{"formula": "VSbSe₃", "sg": "Pnma, no. 62", "xc": "r2SCAN+rVV10", "average vanadium spin moment with its induced spin polarisation included [μ_B]": 2}
{"formula": "double perovskite Sr₂LuReO₆", "xc": "r2SCAN", "average rhenium spin moment with its induced spin polarisation included [μ_B]": 2}
{"formula": "MoMnP", "sg": "Pnma, no. 62", "xc": "r2SCAN", "average manganese spin moment with its induced spin polarisation included [μ_B]": 2.13}
{"formula": "barium cuprate (BaCuO₂)", "sg": "P3₁21, no. 152", "xc": "r2SCAN+U", "average copper spin moment with its induced spin polarisation included [μ_B]": 1}
{"formula": "V₂Fe₂Au", "sg": "P4/mbm, no. 127", "xc": "r2SCAN", "average vanadium spin moment with its induced spin polarisation included [μ_B]": 1.76, "average iron spin moment with its induced spin polarisation included [μ_B]": 2.21}
{"formula": "NiAl2S4", "sg": "Imma", "xc": "r2SCAN", "average nickel spin moment with its induced spin polarisation included [μ_B]": 1.9}
{"formula": "CsCr₃Se₃", "sg": "P6₃/m, no. 176", "xc": "r2SCAN", "average chromium spin moment with its induced spin polarisation included [μ_B]": 3.5}
{"formula": "KMgTiCl₆", "sg": "C2/c, no. 15", "xc": "r2SCAN+U+rVV10", "average titanium spin moment with its induced spin polarisation included [μ_B]": 1}
{"formula": "Zr₂FeGe", "sg": "P2₁/m, no. 11", "xc": "r2SCAN", "average iron spin moment with its induced spin polarisation included [μ_B]": 1.39}
{"formula": "Rb₂LiCrBr₆", "sg": "P3̄m1, no. 164", "xc": "r2SCAN+U+rVV10", "average chromium spin moment with its induced spin polarisation included [μ_B]": 3}
{"formula": "Cs₂WBr₂F₄", "sg": "I4/mmm, no. 139", "xc": "r2SCAN+U+rVV10", "average tungsten spin moment with its induced spin polarisation included [μ_B]": 2}
{"formula": "VNiPd2", "sg": "I4/mmm", "xc": "r2SCAN", "average vanadium spin moment with its induced spin polarisation included [μ_B]": 0.83}
{"formula": "MnScInTe₃", "sg": "Cmcm, no. 63", "xc": "r2SCAN", "average manganese spin moment with its induced spin polarisation included [μ_B]": 4.83}
{"formula": "Rb₃WCl₇", "sg": "P4/mbm, no. 127", "xc": "r2SCAN+U+rVV10", "average tungsten spin moment with its induced spin polarisation included [μ_B]": 2}
{"formula": "FeSb₃(PO₄)₆", "sg": "R3, no. 146", "xc": "r2SCAN+U", "average iron spin moment with its induced spin polarisation included [μ_B]": 5}
{"formula": "Ba₃CuRu₂O₉", "sg": "C2/m, no. 12", "xc": "r2SCAN", "average copper spin moment with its induced spin polarisation included [μ_B]": 0.94, "average ruthenium spin moment with its induced spin polarisation included [μ_B]": 2.75}
{"formula": "CrMoSiO₆", "sg": "P4₂nm, no. 102", "xc": "r2SCAN+U", "average chromium spin moment with its induced spin polarisation included [μ_B]": 3, "average molybdenum spin moment with its induced spin polarisation included [μ_B]": 1}
{"formula": "LiFeV(PO₄)₂(OH)₂", "sg": "P1, no. 1", "xc": "r2SCAN+U", "average iron spin moment with its induced spin polarisation included [μ_B]": 5, "average vanadium spin moment with its induced spin polarisation included [μ_B]": 1}
{"formula": "Ba₂MnZrS₅", "sg": "Cmc2₁, no. 36", "xc": "r2SCAN", "average manganese spin moment with its induced spin polarisation included [μ_B]": 4.91}
{"formula": "Pd₂Pt", "sg": "P3̄m1, no. 164", "xc": "r2SCAN", "average palladium spin moment with its induced spin polarisation included [μ_B]": 0.37, "average platinum spin moment with its induced spin polarisation included [μ_B]": 0.30}
{"formula": "Tl₂CrCl₅", "sg": "P4/mmm, no. 123", "xc": "r2SCAN+U+rVV10", "average chromium spin moment with its induced spin polarisation included [μ_B]": 3}
{"formula": "CaZrIrO₆", "sg": "P3̄1c, no. 163", "xc": "r2SCAN", "average iridium spin moment with its induced spin polarisation included [μ_B]": 2.87}
{"formula": "Ca₃Ni₂V₃O₁₂", "sg": "I4̄2d, no. 122", "xc": "r2SCAN", "average nickel spin moment with its induced spin polarisation included [μ_B]": 1.84}
{"formula": "niobium tetrafluoride (NbF₄)", "sg": "I4/mmm, no. 139", "xc": "r2SCAN+rVV10", "average niobium spin moment with its induced spin polarisation included [μ_B]": 1}